First-principles data

rev-vdW-DF2 run on tetragonal TaCs2SCl5 (space group I4mm, no. 107) finished: ΔHf = -1.9 eV atom⁻¹
PBEsol run on orthorhombic Cu2Ca (space group Imma, no. 74) finished: ΔHf = -0.1 eV atom⁻¹
r2SCAN run on YPtGe3 (space group I4mm) finished: ΔHf = -0.6 eV atom⁻¹
HSE06 run on tetragonal Al2IrV (space group P4/mmm, no. 123) finished: ΔHf = -0.6 eV atom⁻¹
optPBE-vdW run on RbSnInCl6 (space group P312) finished: ΔHf = -1.5 eV atom⁻¹
BEEF-vdW run on rhombohedral AgIn2Sc3Se8 (space group R3m, no. 160) finished: ΔHf = -1.1 eV atom⁻¹
MACE-MPA-0 (machine-learned potential) run on Ba2N2Te (space group C2/m) finished: ΔHf = -1.0 eV atom⁻¹
LDA run on hexagonal PbSTe (space group P63mc, no. 186) finished: ΔHf = -0.1 eV atom⁻¹
optB86b-vdW run on tetragonal CuRuAlCo (space group I4/mmm, no. 139) (remark: doubtful: it includes the strain energy of another functional's geometry) finished: ΔHf = -0.1 eV atom⁻¹
PBEsol run on monoclinic Ti2CaO5 (space group C2, no. 5) finished: ΔHf = -3.2 eV atom⁻¹
PBEsol run on triclinic Sn4Al2O11 (space group P-1, no. 2) (remark: doubtful: it includes the strain energy of another functional's geometry) finished: ΔHf = -1.8 eV atom⁻¹
WC run on hexagonal Zn2Nb (space group P6/mmm, no. 191) finished: ΔHf = -0.1 eV atom⁻¹
r2SCAN+rVV10 run on orthorhombic RhMn2B2 (space group Cmmm, no. 65) finished: ΔHf = -0.4 eV atom⁻¹
SevenNet-l3i5 (machine-learned potential) run on Ag2CdSnSe4 (space group I-42m) finished: ΔHf = -0.3 eV atom⁻¹; vs experimental value: Ag2CdSnSe4 (orthorhombic, Cmc21): formation enthalpy = -300.8 kJ/mol (298 K, EMF)
r2SCAN run on trigonal CuAgCl6 (space group P312, no. 149) finished: ΔHf = -0.3 eV atom⁻¹
PBEsol run on rhombohedral ZnCo2Ba2 (space group R-3m, no. 166) finished: ΔHf = 0.1 eV atom⁻¹
r2SCAN+rVV10 run on tetragonal SnInNi (space group I4/mmm, no. 139) finished: ΔHf = -0.1 eV atom⁻¹
TPSS run on Co2Al2Ge (space group P-3m1) (remark: doubtful: it includes the strain energy of another functional's geometry) finished: ΔHf = -0.4 eV atom⁻¹
PBEsol run on Sn3Ge5 (space group Amm2) finished: ΔHf = 0.1 eV atom⁻¹
PET-MAD-S 1.6 (machine-learned potential) run on tetragonal Ca4SbTe2Cl (space group I4/mmm, no. 139) finished: ΔHf = -1.9 eV atom⁻¹
vdW-DF-cx run on tetragonal ordered Li0.5K0.5AlS2 (space group I-4, no. 82) finished: ΔHf = -1.4 eV atom⁻¹
r2SCAN run on ScCoPdIn (space group F-43m) finished: ΔHf = -0.6 eV atom⁻¹
r2SCAN run on orthorhombic SnSc2Te4 (space group Cmmm, no. 65) finished: ΔHf = -1.0 eV atom⁻¹
PBEsol run on rhombohedral Tl2LaKI6 (space group R3, no. 146) finished: ΔHf = -1.3 eV atom⁻¹